{"formula": "TaAu3", "sg": "No. 221", "xc": "DFT (r2SCAN)", "ΔE_f [eV per atom]": 0.32}
{"formula": "BaMgAg2V2O8", "sg": "No. 147", "xc": "DFT (PBEsol)", "ΔE_f [eV per atom]": -2.20}
{"formula": "Hg2Cd3S4Se", "sg": "No. 119", "xc": "DFT (r2SCAN)", "ΔE_f [eV per atom]": -0.54}
{"formula": "ZrAgGe2", "sg": "No. 129", "xc": "DFT (r2SCAN)", "ΔE_f [eV per atom]": -0.39}